First-principles data

V4SiGe3 in R3 by LAK (remark: doubtful: it includes the strain energy of another functional's geometry) -> energy of mixing from VGe and VSi in the P213 structure 7.965 meV/atom